Computed values

Ba₃Ag₂Au₂In₂ in Cm, No. 8 by PET-MAD-S 1.6 (machine-learned potential) -> ΔHf -0.57 eV atom⁻¹